Computed values

Ag2Al2STe3 (C2, #5), O_S, on 1 of 4 sublattice sites; r2SCAN+D3(BJ); substitution energy: -1.67 eV
La3ScO6 (lanthanum scandium oxide) (Amm2, #38), (010) face, d_slab = 9.3 Å; r²SCAN; EA: 1.51 eV